First-principles data

According to r2SCAN meta-GGA, V<sub>2</sub>AlC (R-3m) has a real part of the dielectric constant at a wavelength of 633 nm of 4.6 and an imaginary part of the dielectric function at 633 nm of 18.